Computed values

formula  space group  case  functional  result
CsAuCl3  P21  no spin  r2SCAN+rVV10  mass per unit volume 4.48 g/cm^3; cohesive energy 2.96 eV per atom
InMgKSb2  I-4m2, tetragonal  -  r2SCAN+rVV10  mass per unit volume 4.38 g/cm^3; formation energy ΔEcp relative to the most competing phases 23 meV atom⁻¹; cohesive energy 2.70 eV per atom
PtW  P4/mmm, tetragonal  -  DFT (r2SCAN)  mass per unit volume 20.58 g/cm^3; formation energy ΔEcp relative to the most competing phases 97 meV atom⁻¹; cohesive energy 6.99 eV per atom; D(EF) 0.70 per eV per atom
CaKPS4  P2_1/m, monoclinic  -  DFT-PBE  mass per unit volume 2.17 g/cm^3; cohesive energy 3.79 eV per atom
NaK2N  Fm-3m, cubic  -  DFT (r2SCAN)  mass per unit volume 2.24 g/cm^3; formation energy ΔEcp relative to the most competing phases 758 meV atom⁻¹
GaBe2LiS4  Pc, monoclinic  -  DFT-PBE  mass per unit volume 2.71 g/cm^3; cohesive energy 4.02 eV per atom
LaBaF5  C2/c, monoclinic  -  r2SCAN+rVV10  mass per unit volume 5.43 g/cm^3; formation energy ΔEcp relative to the most competing phases 35 meV atom⁻¹; cohesive energy 5.95 eV per atom
Cs6Fe4O7Se2  P-3m1  -  r2SCAN+rVV10  mass per unit volume 4.93 g/cm^3; cohesive energy 4.26 eV per atom
IrLiSiO4  Imma, orthorhombic  -  DFT (r2SCAN)  mass per unit volume 6.93 g/cm^3; formation energy ΔEcp relative to the most competing phases 153 meV atom⁻¹; cohesive energy 5.51 eV per atom
FeWC  Pnma, orthorhombic  -  DFT (r2SCAN)  mass per unit volume 13.41 g/cm^3; formation energy ΔEcp relative to the most competing phases 337 meV atom⁻¹; cohesive energy 6.53 eV per atom; D(EF) 0.40 per eV per atom
FeCrBr4  P21/c  -  r2SCAN+U+rVV10  mass per unit volume 4.57 g/cm^3
SnZnCs2S4  C2, monoclinic  -  r2SCAN+rVV10  mass per unit volume 3.80 g/cm^3; formation energy ΔEcp relative to the most competing phases 24 meV atom⁻¹; cohesive energy 3.47 eV per atom
AlLiNa4Se4  I-4, tetragonal  -  DFT (r2SCAN)  mass per unit volume 2.94 g/cm^3; formation energy ΔEcp relative to the most competing phases 151 meV atom⁻¹; cohesive energy 3.11 eV per atom
AgCsBr3  I4/mcm, tetragonal  -  DFT (r2SCAN)  mass per unit volume 4.92 g/cm^3; cohesive energy 2.61 eV per atom; D(EF) 0.20 per eV per atom
Fe2PrBaO6  I4/mmm, tetragonal  -  DFT (r2SCAN)  mass per unit volume 6.74 g/cm^3; formation energy ΔEcp relative to the most competing phases 45 meV atom⁻¹; D(EF) 0.09 per eV per atom
V3Al  Fm-3m  -  DFT-PBE  mass per unit volume 5.29 g/cm^3; formation energy ΔEcp relative to the most competing phases 12 meV atom⁻¹; cohesive energy 5.02 eV per atom; D(EF) 0.08 per eV per atom